Calculated properties

We ran DFT (PBE) on the chalcopyrite copper indium diselenide(110) surface (film 4.1 angstroms in thickness) and found that its E_surf is 0.31 J/m2.
We ran r2SCAN meta-GGA on the CaC2-type barium peroxide(110) surface (film 8.0 angstroms in thickness) (remark: doubtful: the cell, or its vacuum, may be too small for this result) and found that its electron affinity (EA) is 0.47 eV.
We ran DFT (PBEsol) on the rhombohedral GeSiCSn(112̄0) surface in R3m (film 5.7 angstroms in thickness) and found that its computed VBM–CBM gap is 0.00 eV.
When a (110)-oriented film of aluminum arsenide (AlAs) (around 14 angstroms thick, outermost arsenic swapped out for antimony) is calculated with PBE0@PBE, the computed minimum direct energy gap is 2.216 eV.
We ran PBE+D3(BJ) on orthorhombic Al₃GaAs₂Sb₂ in Pmm2 and found that its mean atomic volume is 26.2 A^3/atom.
When the monoclinic AgAl₆(100) surface in C2/m (film 8.7 angstroms in thickness) is calculated with DFT (PBEsol), the E_surf is 1.15 J/m2.
When an antimony-for-tellurium substitution (site 4 of 4) in rhombohedral Cd₅SeTe₄ in R3m (doped with 25% antimony) is calculated with DFT (PBE), the length of lattice vector a is 4.557 Å, the cell parameter along the c axis is 57.80 Å, the average distance from the dopant site to its 4 nearest neighbors is 2.868 Å and the relative change in mean atomic volume is -0.713 %.
We ran PET-MAD-S 1.6 (machine-learned potential) on the rhombohedral AuAgI₂(112̄0) surface in R3m (film 9.1 angstroms in thickness) (remark: doubtful: the cells may differ in a second way, such as a distortion that only some of them made, so their differences needn't come from the stated change) and found that its E_surf is -0.08 J/m2.
We ran DFT (PBEsol) on neutral aluminum on the nickel site in triclinic NiAl₇ in P1̄ (32-atom simulation cell) and found that its electronic density of states near the Fermi level (within about 0.4 eV) is 0.413 states/eV per atom.
We ran PBEsol+D3(BJ) on a (001) slab of cubic tin diselenide (SnSe₂) in Fd3̄m (film 11.1 angstroms in thickness) (remark: doubtful: it includes the strain energy of another functional's geometry) and found that its E_surf is 0.61 J/m2.
We ran DFT (PBE) on a neutral vacancy on the zirconium sublattice in tetragonal ZrTiN₂ in P4/mmm (32-atom supercell, referenced to the pure elements) (remark: doubtful: it includes the strain energy of another functional's geometry) and found that its defect formation energy is 3.37 eV.
When the C38-type manganese aluminum germanide(100) surface (film 5.8 angstroms in thickness) is calculated with DFT-LDA (remark: doubtful: it includes the strain energy of another functional's geometry), the E_surf is 1.79 J/m2.